Eu3Rh2H12 (P-3m1) by r2SCAN -> shortest Rh–H distance 1.65 Å, shortest Eu–H distance 2.51 Å
SrNbNiAs₂ (I4̄m2, #119) by r2SCAN -> shortest Nb–As distance 2.51 Å, shortest Ni–As distance 2.51 Å, shortest Sr–As distance 3.32 Å
CaAl$_{2}$SiO$_{6}$ (C2, #5) by r2SCAN -> shortest Si–O distance 1.62 Å, shortest Al–O distance 1.72 Å, shortest Ca–O distance 2.37 Å
Mn$_{2}$Ge (I4/mmm, #139) by r2SCAN -> shortest Mn–Ge distance 2.54 Å
Ca3Pd7Au2 (R-3m) by r2SCAN -> Pd–Pd nearest-neighbor distance 2.68 Å, shortest Pd–Au distance 2.76 Å, shortest Ca–Pd distance 3.08 Å, shortest Ca–Au distance 3.12 Å
YSc2Pd4Al (R-3m) by r2SCAN -> shortest Pd–Al distance 2.53 Å, shortest Sc–Pd distance 2.70 Å, shortest Y–Pd distance 3.02 Å
dimanganese phosphide (Pnma, #62) by r2SCAN -> shortest Mn–P distance 2.26 Å
AcTiO$_{3}$Cl (C2/m, #12) by r2SCAN -> shortest Ti–O distance 1.87 Å, shortest Ac–O distance 2.35 Å, shortest Ac–Cl distance 3.12 Å
Ag$_{6}$InAl$_{2}$ (C2/c, #15) by r2SCAN -> shortest Ag–Al distance 2.73 Å, shortest Ag–In distance 2.86 Å
Rb$_{3}$Co$_{2}$Cl$_{8}$ (R$\bar{3}$m, #166) by r2SCAN+U+rVV10 -> shortest Co–Cl distance 2.21 Å, shortest Rb–Cl distance 3.16 Å
ScCuIn2 (Cmcm) by r2SCAN -> shortest Cu–In distance 2.66 Å, shortest Sc–Cu distance 2.92 Å
Pd$_{2}$AsSe$_{3}$ (C2/m, #12) by r2SCAN -> shortest Pd–Se distance 2.48 Å, shortest Pd–As distance 2.54 Å
Ba6Bi2SbP (P21/c) by r2SCAN+rVV10 -> shortest Ba–P distance 3.15 Å, shortest Ba–Sb distance 3.37 Å, shortest Ba–Bi distance 3.51 Å
Mg$_{6}$Au$_{5}$Ge (Cmmm, #65) by r2SCAN -> shortest Mg–Au distance 2.82 Å, shortest Mg–Ge distance 2.85 Å
CaRhCu (Imma, #74) by r2SCAN -> Cu–Cu nearest-neighbor distance 2.55 Å, shortest Rh–Cu distance 2.62 Å, shortest Ca–Rh distance 3.04 Å
Tl$_{6}$I$_{3}$ClF$_{2}$ (C2/m, #12) by r2SCAN+rVV10 -> shortest Tl–F distance 2.77 Å, shortest Tl–Cl distance 3.10 Å, shortest Tl–I distance 3.31 Å
Ti2CuGa3 (Fmmm) by r2SCAN -> shortest Cu–Ga distance 2.36 Å, shortest Ti–Ga distance 2.80 Å
Cs$_{2}$CuSe$_{2}$ (C2/m, #12) by r2SCAN+rVV10 -> shortest Cu–Se distance 2.27 Å, shortest Cs–Se distance 3.63 Å
BaSrYCu$_{4}$O$_{8}$ (Amm2, #38) by r2SCAN -> shortest Cu–O distance 1.81 Å, shortest Y–O distance 2.37 Å, shortest Ba–O distance 2.72 Å, shortest Sr–O distance 2.72 Å
Sc$_{4}$Nb$_{2}$Si$_{3}$C$_{3}$ (C2/c, #15) by r2SCAN -> shortest Nb–C distance 2.13 Å, shortest Sc–C distance 2.30 Å, Si–Si nearest-neighbor distance 2.56 Å
Ta4AlC2P (P-6m2) by r2SCAN -> shortest Ta–C distance 2.18 Å, shortest Ta–P distance 2.54 Å, shortest Ta–Al distance 2.86 Å
Ag$_{2}$Cr$_{2}$TiS$_{6}$ (P$\bar{3}$1m, #162) by r2SCAN -> shortest Cr–S distance 2.43 Å, shortest Ti–S distance 2.43 Å, shortest Ag–S distance 2.73 Å
Mg$_{4}$Rh$_{5}$Zn (P4/mmm, #123) by r2SCAN -> shortest Rh–Zn distance 2.60 Å, shortest Mg–Rh distance 2.67 Å
Ba2AuIn7 (P-4m2) by r2SCAN -> In–In nearest-neighbor distance 2.86 Å, shortest Au–In distance 2.87 Å, shortest Ba–In distance 3.77 Å